{"compound": "Ru2Al3", "space_group": "I4/mmm, No. 139", "system": "Os diffusing by the vacancy mechanism, occupying the Al lattice site, associated with a missing Al atom", "method": "r2SCAN", "remark": "in the lowest pair an atom of Ru has filled the Al vacancy and left its own site empty", "magnetic moment of Os (in the lowest state) [μB]": 0, "relaxation volume (in the lowest state) [Å³]": -3.6, "shortest Os-Ru distance (in the lowest state) [Å]": 2.53, "shortest Os-Al distance (in the lowest state) [Å]": 2.55}